Computed values

At the HISS level, interstitial carbon in α-aluminum(III) oxide (net spin 1 μB at charge +3 and 0 μB at charge +2) (remark: the same atoms are lower as another defect; this method missed its lab check) shows a (+3/+2) CTL above the VBM of 3.07 eV and a (+3/+2) CTL below the CBM of 6.37 eV.
According to HSE06 on r²SCAN geometries, an H atom (neighbours Ga at 1.68 Å (which has 3 O), Ga at 1.74 Å (3 O); nearest O at 2.66 and 2.72 Å) at an O vacancy holding one H (charge 0; as H on metal; the missing O was bonded to 3 Ga; nearest metals Ga at 1.9 Å, Ga at 1.9 Å, Ga at 2.0 Å, Ga at 3.3 Å and Ga at 3.3 Å) in amorphous oxide with a metal composition of In:Ga:Zn = 1:3:2 (remark: not checked against measurements; a learned potential made the glass; it may ionize in a larger cell; this form is never the stable one in HSE06) has a one-third of the trace of the ¹H hyperfine tensor of 25.7 MHz, a smallest-magnitude eigenvalue of the ¹H hyperfine matrix of 13.1 MHz, an A_mid(¹H) (hyperfine principal value of intermediate magnitude) of 15.3 MHz and a largest-magnitude eigenvalue of the ¹H hyperfine matrix of 48.8 MHz.
According to r²SCAN on HSE06 geometries, a titanium-on-silicon substitution adjacent to a carbon monovacancy in 4H-carborundum (4H polytype, charge +1, spin 1/2, on the hexagonal site of C and the quasi-cubic site of Si, about Cs symmetry, nucleus: C with 4 Si at 1.88 to 1.90 Å, 5.74 Å from the atom with the most spin) (remark: in a test radical the isotropic part was over 25% off the all-electron value) has an isotropic HFCC for ¹³C of 9.41 MHz and a dipolar ¹³C hyperfine coupling constant T (A∥ = a_iso + 2T) of 1.36 MHz.
At the harmonic transition-state theory on RPBE//rev-vdW-DF2 level, the reaction SiI3N(C(CH3)(NCH3))(CH3)* → SiI2N(C(CH3)(NCH3))(CH3)* + I* on Co/Si-terminated CoSi(100) (remark: a lower, chelated state may have been missed; the saddle is mainly another motion than the bond's breaking; the reactant is unbound in this method, so this means little) shows a log10 kf(200 °C) in s⁻¹ of 13.0, a log10 kf(300 °C) in s⁻¹ of 13.1 and a log10 kf(400 °C) in s⁻¹ of 13.1.
According to DFT (r2SCAN), an In atom (bonded to 5 O; 3.49 Å from the defect) at an O vacancy holding two H (charge +2; as one H on metal and a hydroxyl; the missing O was bonded to 3 In; nearest metals In at 2.0 Å, In at 2.1 Å, In at 2.3 Å, Zn at 3.1 Å and In at 3.2 Å) in a-InGaZnO4 (remark: such values missed their lab check, which had only other elements; a learned potential made the glass) has a ¹¹⁵In NMR quadrupolar coupling parameter C_Q of -255 MHz and an asymmetry ηQ of the quadrupole coupling tensor of 0.74.
At the r²SCAN+rVV10 level, a free-standing (101) film of 12 cation layers cut from polar orthorhombic (Pca21) Hf0.5Zr0.5O2 (polar axis c, Hf and Zr in alternate planes, bare) (remark: this method missed its lab check; it may have no barrier to the lower form; only metastable) shows a cation interlayer relaxation Δd_7,8 vs. bulk (counted from the P+ surface) of 1.3 %, a cation interlayer relaxation Δd_8,9 vs. bulk (counted from the P+ surface) of 0.4 %, a cation interlayer relaxation Δd_9,10 vs. bulk (counted from the P+ surface) of 3.1 %, a cation interlayer relaxation Δd_10,11 vs. bulk (counted from the P+ surface) of 6.5 % and a cation interlayer relaxation Δd_11,12 vs. bulk (counted from the P+ surface) of -11.8 %.
According to ωB97X-D3(BJ), gaseous WF5(OEt)⁺ (doublet, cation of: ethoxopentafluorotungsten) (remark: the ion is at best metastable) has a Hirshfeld charge on W of 1.08 e, a minimum Hirshfeld charge on a single F atom of -0.13 e, a maximum Hirshfeld partial charge among the F atoms of -0.07 e, a Hirshfeld charge on the ethoxy ligand of 0.45 e, an integrated spin density on the W atom (Hirshfeld partitioning) of 0.01 and a lowest spin population on an individual fluorine atom from Hirshfeld analysis of 0.00.
According to HSE06 on r²SCAN geometries, an O atom (neighbours Ga at 1.82 Å (which has 3 O), Ga at 1.90 Å (6 O), In at 2.16 Å (6 O); 3.12 Å from the defect) at an O vacancy (charge +1; the missing O was bonded to 2 In and 2 Ga; nearest metals Ga at 1.7 Å, In at 2.0 Å, In at 2.4 Å, Ga at 2.5 Å and Ga at 3.4 Å) in amorphous In-Ga oxide (In:Ga = 1:2) (remark: not checked against measurements; a learned potential made the glass; this form is never the stable one in HSE06) has a ¹⁷O isotropic hyperfine coupling constant of -25.2 MHz, a smallest-magnitude principal value of the ¹⁷O hyperfine tensor of -16.1 MHz, a principal ¹⁷O hyperfine coupling constant of intermediate magnitude of -16.5 MHz and a principal value of A(¹⁷O) with the largest magnitude of -43.1 MHz.
According to r²SCAN+rVV10, (Mg, Zr)-codoped w-AlN with Mg on 16.7% and Zr on 16.7% of cation sites ((0001) film at +3% biaxial strain, one quasi-random Al32Mg8Zr8N48 cell, single domain) (remark: this method missed its lab check) has a clamped-film piezoelectric coefficient d33,f along the film normal of 21.30 pm/V.
According to hybrid DFT (HSE06), interstitial copper in monoclinic hafnium(IV) oxide (net spin 0 μB at charge +3 and 1 μB at charge +2) has a (+3/+2) CTL above the VBM of 0.59 eV and a (+3/+2) CTL below the CBM of 5.13 eV.
At the PBE0-D3(BJ) level, the gas-phase reaction Rh(cod)Cp → Rh(cyclo[CH2CH2CHCHCH2CHCHCH]) + CpH (cod: 1,5-cyclooctadiene) (remark: the same calculation in ωB97M-V missed its lab check on main-group barriers; the saddle lies below the separated products) shows an activation enthalpy at 298 K (one step) of 329.6 kJ mol⁻¹ and an Eyring activation entropy at 298 K and 1 bar (single step) of -5 J/(mol K).
According to HSE06 (relaxed in HSE06) + transition-state theory with r²SCAN prefactors, H interstitial in amorphous Ga-Zn-O (Ga:Zn = 1:1) (mean over sites) (remark: a learned potential made the glass; not checked against measurements; in r2SCAN it would probably ionise first at some sites) has a log10(k/s⁻¹) of the lowest-barrier metal-to-metal H hop at 100 °C, q = -1 of 2.5, a log10(k/s⁻¹) of the lowest-barrier metal-to-metal H hop at 250 °C, q = -1 of 5.5 and a log10(k/s⁻¹) of the lowest-barrier metal-to-metal H hop at 400 °C, q = -1 of 7.2.
At the DFT (r2SCAN) level, an unsupported 0.67-nm-thick nanosheet with (111) faces, made of elemental tantalum (space group Im-3m) (7 atomic layers) (remark: magnetic here, unlike the bulk, perhaps spuriously) shows a relaxed d_1,2 (top layer = 1) of 0.723 Å, a relaxed d_2,3 (top layer = 1) of 0.799 Å and a relaxed d_3,4 (top layer = 1) of 1.034 Å.
According to r²SCAN on HSE06 geometries, a magnesium monovacancy adjacent to interstitial hydrogen in magnesium monoxide (charge 0, spin 1/2, about C4v symmetry, nucleus: O with 5 Mg at 2.02 to 2.06 Å, 3.05 Å from the atom with the most spin, mean of 4 alike) (remark: HSE06, which gave the structure, may spread the hole too far; in a test radical the isotropic part was over 25% off the all-electron value) has an isotropic hyperfine interaction with the oxygen-17 nucleus of -4.61 MHz and an electron–nuclear dipolar coupling constant T for ¹⁷O (A∥ = A_iso + 2T) of -7.02 MHz.
According to r²SCAN ΔSCF on r²SCAN+rVV10 geometries, a surface Co atom (bonded to 9 Co, and to Mg of the adsorbate; level with the adsorbate-free surface's top heavy atom; one of 3 alike) beside reacted MgCp2 (split into C5H5Mg (on Co) and C5H5 (on Co)) on bare Co(0001) (coverage 1.19 per nm²) (remark: its lab check passed, but had no case like this; other products may be lower; about the mean of a spin-split line) has a cobalt 2p3/2 core-electron binding energy shift (ΔCEBE) from the same level in the substrate of -0.05 eV, a Co 2p3/2 XPS shift due to initial-state effects, measured from the substrate's own peak of -0.09 eV and a Co 2p3/2 core-level shift from the substrate line (final-state part only) of 0.04 eV.
According to RPBE//rev-vdW-DF2, the reaction SiF2N(CH3)2* → SiFN(CH3)2* + F* on Si-terminated NbSi2(10-12) (remark: not checked against measurements) has a ΔrE for separately adsorbed species of 0.60 eV.
At the DFT (PBEsol) level, the Ru solute atom at the (100) surface of copper (space group Fm-3m) (unreconstructed, with the step along [011], on the vicinal (9 -1 1) surface with terraces 11.4 Å wide, one Ru per 7.6 Å of step, with Ru in place of a top-layer Cu atom at the step's foot) shows a μ(Ru) of 0.0 Bohr magnetons.
According to r²SCAN+rVV10, one Cu atom on substrate-free graphene with a complex of one C vacancy and 3 N substitutionals on its rim sites (remark: not checked against measurements; leaving the opening costs more) has an energy barrier for passing through the monolayer from the landing site of 1.06 eV.
According to CCSD(T)//ωB97X-D3(BJ), gas-phase dissociative attachment (e + ZnCl2(NH3) → Cl + ZnCl(NH3)⁻, anion made up of weakly associated fragments) (remark: not checked against measurements) has a 0 K thermochemical threshold energy of 2.93 eV.
At the r²SCAN+rVV10 level, a lone Sb atom on a free-standing graphene membrane with a divacancy, 4 of its perimeter carbon atoms being replaced by N (where it lands, in a periodic sheet of 70 atoms) shows an adatom-side work function of 3.60 eV.
At the RPBE//rev-vdW-DF2 level, the reaction RhCp(CO)2* → RhCp(CO)* + CO* on Rh(211) (remark: this method puts whole depositions too far uphill; a bond is so stretched that an adsorbate may be little more than its pieces) shows a ΔrE for separately adsorbed species of -0.39 eV.
At the ωB97M-V//ωB97X-D3(BJ) level, the gas-phase dissociation GaHEt⁻ → GaH⁻ + C2H5 (remark: not checked against measurements) shows an energy of dissociation at 0 K of 2.25 eV.
According to PBEsol + Boltzmann transport with a constant mean free path, Ga3Co (space group P42/mnm) (r2SCAN structure) (remark: not checked against measurements) has a transverse ordinary magnetoresistance Δρ/ρ0 (three-axis mean, B × mean free path = 100 T·nm) of 2.3 %, a transverse ordinary magnetoresistance Δρ/ρ0 (three-axis mean, B × mean free path = 1000 T·nm) of 71 %, an orbital LMR at B × MFP = 100 T nm (mean of three axes) of 1.8 % and an orbital LMR at B × MFP = 1000 T nm (mean of three axes) of 38 %.
At the TASK level, a single O vacancy in the near-interface region of an amorphous Al2O3/(-201)-oriented β-Ga2O3 structure (1.1 Å into the β-Ga2O3 from interface 1) (remark: one site in one model; shallow levels aren't counted) shows a stable charge with the Fermi level at the VBM of β-Ga2O3 of 2 e and a stable charge with the Fermi level at the CBM of β-Ga2O3 of 0.00 e.
According to PBEsol on HSE06 geometries, a boron-on-gallium substitution in gallium mononitride (charge +1, spin 1/2, about C3v symmetry, nucleus: N with 3 Ga at 1.93 Å, with the most spin) has a ¹⁴N isotropic hyperfine coupling constant of 19.5 MHz, a nitrogen-14 anisotropic hyperfine parameter (A∥ − a)/2 of 27.5 MHz, a ¹⁴N nuclear quadrupole coupling constant of 2.78 MHz and a local spin population from Voronoi analysis of 0.600 electrons.
According to DFT (r2SCAN), an extra V atom in amorphous Ti37Al27C36 (relaxed from the largest voids, mean over sites) (remark: this method missed its lab check; a learned potential made the glass; the glass settled further at some sites; single hops understate the barrier to diffusion) has an activation energy of the lowest-barrier elementary jump of 0.95 eV and an insertion energy at the transition state of the easiest hop, with respect to bulk V of 1.23 eV.
According to r²SCAN+rVV10, the reaction Si-O + H2 → Si-H + H-O of one molecule with one Si-O bond in Si28B6P4O75 glass (a borophosphosilicate with Si, B and P in the atomic proportions 14:3:2) (at one 1.62 Å bond picked as typical, with the attacked Si bonded to 4 O, and the leaving O to 2 Si at an angle of 143° to the bond) (remark: not checked against measurements; the glass is a bond-switching model) has a relative energy ΔE of the reactant complex (free gas + empty glass = 0) of 0.01 eV.
At the r²SCAN-D4/SMD//B3LYP-D4 level, the aqueous cleavage of the Si-O bond of Si(C3H7)(OH)2-OSiH3 (a cluster model of a low-k film or a silane's monolayer) by OH⁻ (3 further explicit waters, etchant at 1 mol/L, associative path) (remark: this method missed its lab check) shows an effective activation Gibbs energy at 25 °C (maximum rise above the lowest preceding minimum, reactants included) of 60.9 kJ mol⁻¹ and a log₁₀(k_TST/s⁻¹) per bond (25 °C, [etchant] = 1 M) of 2.1.
According to binary-encounter-Bethe (BEB) theory on Hartree-Fock orbitals with an ωB97M-V threshold, gaseous FeI(CO) (name: carbonyliodoiron) (remark: not checked against measurements; Hartree-Fock's electronic state may differ from DFT's) has a total ionisation cross section σ_ion for 10 eV electrons of 0.119 Å², a total ionisation cross section σ_ion for 12 eV electrons of 1.03 Å², a total ionisation cross section σ_ion for 15 eV electrons of 2.68 Å², a total ionisation cross section σ_ion for 20 eV electrons of 4.98 Å², a total ionisation cross section σ_ion for 30 eV electrons of 8.06 Å² and a total ionisation cross section σ_ion for 50 eV electrons of 10.3 Å².
At the r²SCAN-D4//ωB97X-D3(BJ) level, the gas-phase dissociative ionization e⁻ + BCl2(NHtBu) → BCl2 + NHtBu⁺ (rearranged) + 2 e⁻ (remark: not checked against measurements) shows a 0 K thermochemical threshold energy of 10.21 eV.
At the RPBE//rev-vdW-DF2 level, CH2C* → CHC* + H* on Al/Sc-terminated Al3Sc(111) (remark: not checked against measurements) shows a ΔrE for separately adsorbed species of 0.46 eV.
At the DD-r²SCAN + one-dimensional multiphonon theory with HSE06 coupling level, C on Ge's site next to interstitial H in diamond-cubic Ge (space group Fd-3m) (net spin 1 μB at charge 0 and 0 μB at charge -1, in a metastable form at charge 0) (remark: it has rearranged away from the named sites; from an extrapolated curve; near or past the s-wave limit, so it only shows fast capture; such values missed their lab check badly, and real capture can be far faster) shows a hole capture cross-section σp at 300 K via direct multiphonon emission, defect charge q = -1 before capture of 1.6e-13 cm².